{"compound": "AlN", "system": "substitutional Ru on the Al site, charge -2, spin 3/2, about C3v symmetry, nucleus: Al with 4 N at 1.81 to 1.92 Å, 3.1 Å from the atom with the most spin, mean of 6 alike", "method": "HSE", "e²qQ/h of ²⁷Al [MHz]": -7.25, "EFG asymmetry (Vxx − Vyy)/Vzz": 0.19, "integrated spin magnetization in the atom's Voronoi volume [electrons]": 0.023, "p-orbital spin population in the atom's PAW sphere [electrons]": 0.001, "Nd↑ − Nd↓ in the atom's PAW sphere [electrons]": 0.004}